First-principles data

r²SCAN+rVV10//rev-vdW-DF2 gives N$_{2}$(a) → 2 N(a) over Rh(111) predosed with N to 6.0 atoms/nm² (surface cell area 1.01 nm²) (remark: the same calculation in rev-vdW-DF2 missed its lab check on clean surfaces' barriers; the layer has a lower arrangement that the search missed; the slab's lower magnetic state isn't used) an activation energy (E$_{a}$) relative to the adsorbed reactant state of 3.15 eV, an E$_{TS}$ − E(gas-phase reactant) of 2.43 eV and a transition-state destabilization relative to the clean surface, both energies referenced to the gas (positive = less stable) of 0.98 eV.

ωB97M-V/C-PCM//B3LYP-D4 predicts that the aqueous cleavage of the Si-O bond of SiF2-O in the ring SiF2O(SiH2O)4 (a cluster model of SiO2) by water (helped by H3PO4) (3 further explicit waters, etchant at 1 mol/L, associative path) (remark: this method missed its lab check; in ωB97M-V/SMD it lies below a neighboring minimum, so is no barrier from that side) has a ΔG‡(TS2, H transfer) measured from the separated reactants at 25 °C of 46.2 kJ mol⁻¹.

HSE06-D3(BJ)//r²SCAN+rVV10 predicts that the reaction Ru(chd)(CO)3 → Ru(chd)(CO)2* + CO (Ru(chd)(CO)3 = tricarbonyl(1,3-cyclohexadiene)ruthenium) on methylated amorphous SiO2 (a model of SiOCH), with 2.8 Si-CH3 and 1.4 OH per nm² (1.45 nm² cell) (remark: r2SCAN+rVV10 missed its lab check on barriers; one patch of a glass that a learned potential made; the slab may have a lower form) has a surface reaction barrier starting from the adsorbed state of 1.67 eV and an energy of the transition state with respect to the separated reactants of 0.92 eV.

r²SCAN+rVV10 gives one Y atom on free-standing monolayer h-BN with a single N vacancy (where it lands from above, in a periodic sheet of 71 atoms) an energy of the highest occupied state referenced to the atom-side vacuum level of -3.40 eV and an E$_{LUMO}$ vs. vacuum level on the side with the atom of -2.61 eV.